optB88-vdW predicts that TaNb9C5 (P3m1) has a density of states N(E) averaged over approximately E_F ± 0.4 eV of 0.491 states/eV per atom.